At the r2SCAN+rVV10 level, magnesium at the aluminum position in fluorite-type platinum dialuminide (Fm-3m) (1 in 16) shows a N(E) within ~0.4 eV of E_F of 0.368 states/eV per atom.
At the LDA level, the (0001) surface of Ag3Ga2 (R-3) (10.7 Å film) (remark: doubtful: it includes the strain energy of another functional's geometry) shows an E_surf of 0.62 J m⁻².
According to PBEsol, the (010) face of orthorhombic SrMgH4 (Cmc21) (19.9 Å film) has an E_surf of 0.38 J m⁻².
At the PBEsol level, LaScNi4 (P6/mmm) shows an average volume per atom of 16.3 Å3/atom.
At the PBEsol level, magnesium at the indium position (7-fold site) in rhombohedral Pt3In4 (R-3m) (1 in 16) shows a substitution energy of -0.34 eV.
According to HISS+SOC, the (100) face of tetragonal Li2SrSnSe4 (I-42m) (10.5 Å film) has an E_vac − E_CBM of 3.86 eV.
According to PBEsol, cadmium at the gallium position (site 2 of 2) in hexagonal gallium(III) sulfide (P61) (1 in 12) has a calculated HOMO-LUMO gap of 0.357 eV.
According to PET-OMat-S (machine-learned potential), tetragonal NiOsAl4B4 (P4/m) has an average volume per atom of 10.2 Å3/atom.
At the r²SCAN level, barium at the strontium position in monoclinic Sr2Ca3LaTe6 (C2/m) (1 in 6) shows a N(E) within ~0.4 eV of E_F of 0.301 states/eV per atom.
According to r²SCAN, the (010) face of orthorhombic SrCaAuAl (Amm2) (4.4 Å film) has an E_surf of 0.60 J m⁻².
At the optB88-vdW level, the (010) surface of In2GaP2Sb (Cm) (6.3 Å film) shows an E_vac − E_CBM of 4.70 eV.
At the r2SCAN+SOC level, rhombohedral Ba2PtCu (R3m) shows a N(E) within ~0.2 eV of E_F of 0.839 states/eV per atom.
At the HSE06 level, the (110) face of orthorhombic InCu3O2 (Cmce) (11.4 Å film) shows an ionization potential (IP) of 4.69 eV.
According to r²SCAN, Rh substituting for Co in Mo2Ir3Co3 (P-6m2) (1 in 9) has a N(E) within ~0.4 eV of E_F of 0.593 states/eV per atom, a DOS spin polarization near E_F of -5.01 %, a net μ_spin per cell of 10.34 Bohr magnetons and a largest atomic spin magnetic moment of 1.569 Bohr magnetons.
At the r2SCAN+rVV10 level, tetragonal ZrTaAg (P4/nmm) shows a calculated band gap of 0.00 eV.
According to r2SCAN+SOC, tetragonal CePdSb2 (P4/nmm) (remark: doubtful: the average over energy may be far from the value at the Fermi level itself, and can even change the other way) has a N(E) within ~0.4 eV of E_F of 1.616 states/eV per atom.
At the r²SCAN level, a neutral nickel monovacancy (next to 6 Fe, 2 Ni and 4 Pt) in orthorhombic MnFe4Pt3Ni4 (Pmmm) (48-atom cell) shows a N(E) within ~0.4 eV of E_F of 0.594 states/eV per atom, a DOS spin polarization near E_F of -53.88 %, a net μ_spin per cell of 82.1 Bohr magnetons and a largest atomic spin magnetic moment of 3.916 Bohr magnetons.
At the N12-SX level, the (100) face of orthorhombic Ba2CaS3 (Immm) (8.6 Å film) shows a calculated band gap of 3.09 eV.
At the PBEsol level, monoclinic scandium(III) selenide (P21/m) shows a reciprocal of the direction-averaged inverse hole effective mass of 0.350 m0, a G_Hill of 25.09 GPa, a Hill Young's modulus E_H of 62.97 GPa, a Poisson's ratio (Hill) of 0.255 and a v_L (polycrystal) of 4.080 km s⁻¹.
According to HSE06, the (010) face of monoclinic MgCd4SeTe4 (Cm) (6.8 Å film) has an E_vac − E_CBM of 3.49 eV.
According to PET-OMat-S (machine-learned potential), Mg2Pd6B (Fm-3m) has an E_form of -0.61 eV atom⁻¹.
As measured, undoped YVO4 (I41/amd) has a band gap of 3.7 eV (host lattice of activated phosphor). At the HSE06 level, nickel at the vanadium position in scheelite-type yttrium orthovanadate (25% Ni) (remark: doubtful: two programs disagree under PBEsol) shows a calculated max. energy gap near E_F of 1.102 eV, a net μ_spin per cell of 5 Bohr magnetons and a largest atomic spin magnetic moment of 2.141 Bohr magnetons.
At the r²SCAN level, the (100) face of tetragonal Co2PdSi2 (P4/mbm) (6.6 Å film) shows a N(E) within ~0.2 eV of E_F of 0.527 states/eV per atom, a DOS spin polarization near E_F of -0.51 % and a largest atomic spin magnetic moment of 1.532 Bohr magnetons.
At the r²SCAN level, germanium at the boron position in tetragonal Cu2AlBSe4 (I-4) (1 in 4) shows a calculated max. energy gap near E_F of 0.607 eV and a calculated HOMO-LUMO gap of 0.000 eV.